Computed values

[r²SCAN] Zn4B6O13 in I-43m, #217: density ρ = 4.27 g cm⁻³, ΔE vs. competing phases = -39 meV/atom, atomization energy per atom = 5.78 eV/atom